Simulation summary

r²SCAN run on wz-Zn0.67Mg0.33O alloyed with S at an anion fraction of 8.33%, zero pressure, one Zn32Mg16O44S4 SQS (remark: not checked against measurements) finished: piezoelectric coupling coefficient k_t^2 = 10.4 %
LDA run on wz-Zn0.67Mg0.33O with Ga and compensating vacancies on 8.33% and 4.17% of the cation lattice sites, respectively, zero pressure, one Zn26Mg16Ga4O48 SQS (remark: not checked against measurements) finished: piezoelectric coupling coefficient k_t^2 = 21.5 %
GGA-PBEsol run on wurtzite AlN with Be on 4.17% of the cation sites and Ti on 4.17% of the cation sites, stress-free, one quasi-random Al44Be2Ti2N48 cell (remark: the same calculation in r2SCAN+rVV10 missed its lab check) finished: piezoelectric coupling coefficient k_t^2 = 8.0 %
r²SCAN+rVV10 run on wurtzite GaN with Zn on 12.5% of the cation sites and Ge on 12.5% of the cation sites, stress-free, one quasi-random Ga36Zn6Ge6N48 cell (remark: not checked against measurements) finished: piezoelectric coupling coefficient k_t^2 = 1.4 %
r²SCAN+rVV10 run on Be and Zr co-doped wurtzite GaN (25% and 25% of cation sites, respectively), zero pressure, one Ga24Be12Zr12N48 SQS (remark: not checked against measurements) finished: piezoelectric coupling coefficient k_t^2 = 6.1 %
GGA-PBEsol run on wurtzite ZnO with Ca on 25% of the cation sites, (0001) film at +2% biaxial strain, one quasi-random Zn36Ca12O48 cell (remark: not checked against measurements) finished: piezoelectric coupling coefficient k_t^2 = 22.5 %
GGA-PBEsol run on Ca and Ge co-doped wurtzite GaN (4.17% and 4.17% of cation sites, respectively), zero pressure, one Ga44Ca2Ge2N48 SQS (remark: not checked against measurements) finished: piezoelectric coupling coefficient k_t^2 = 1.7 %
r²SCAN run on Zn and Sn co-doped wurtzite GaN (25% and 25% of cation sites, respectively), zero pressure, one Ga24Zn12Sn12N48 SQS (remark: not checked against measurements; the gap is narrow, which makes responses unsure) finished: piezoelectric coupling coefficient k_t^2 = 2.3 %